Simulation summary

HSE12s predicts that the (0 1 0) facet of RbHgF2Br [P21/m] (9.7 Å thick) has an electron affinity of 3.22 eV. SCAN+rVV10 predicts that the (11-20) facet of Sc2PAs [R-3m] (3.8 Å thick) has an electron affinity of 3.88 eV. HISS gives the (010) surface of Sc2BiSbO8 [Cmmm] (3.5 Å film) an electron affinity of 4.87 eV. PBEsol predicts that the (0 1 0) facet of Cd2HgSe2Te [Cm] (4.4 Å thick) has an electron affinity of 3.81 eV. LAK predicts that the (1 0 0) facet of MgZrTiO5 [C2/m] (10.0 Å thick) has an electron affinity of 4.32 eV. PBEsol gives a (100) film of KMnF3 (about 9 Å thick) (remark: not the ground state) an electron affinity of 2.44 eV. mBEEF predicts that the (0 1 0) facet of GeSi5 [P21/m] (5.8 Å film with H-terminated surfaces) has an electron affinity of 3.37 eV. r²SCAN+D3(BJ)-ATM predicts that the (11-20) facet of BaVRuO6 [P312] (10.2 Å thick) (remark: not the ground state) has an electron affinity of 4.79 eV. HSE06 gives the (11-20) facet of BaSrSeTe [R3m] (4.6 Å thick) an electron affinity of 1.87 eV. MGGAC predicts that the (11-20) facet of Cd4HgSe5 [R3m] (6.5 Å thick) has an electron affinity of 3.99 eV. PBEsol gives the (11-20) facet of HgZn3Se4 [P3m1] (4.1 Å thick) an electron affinity of 3.62 eV. r²SCAN+D3(BJ) gives a two-dimensional (2D) nanosheet of VSe2 [Cmce] (1 layer thick) an electron affinity of 5.24 eV. r2SCAN gives the (11-20) facet of Ba2AuN [R3m] (6.0 Å thick) an electron affinity of 1.72 eV. PBEsol gives the (1 0 0) facet of Cd5Se4Te [I-4] (19.5 Å thick) an electron affinity of 4.95 eV. r2SCAN gives the (1 0 0) facet of Na2TlNbO4 [I-42m] (14.7 Å thick) an electron affinity of 3.33 eV. HSE06 predicts that the (0 1 0) facet of Mg2Cd2S3Se [Cm] (10.3 Å thick) has an electron affinity of 3.46 eV.